First-principles data

The (010) surface of NaGaO2 (Pna21) (10.8 Å film) was studied in r2SCAN+rVV10, where its E_vac − E_CBM equals 3.10 eV.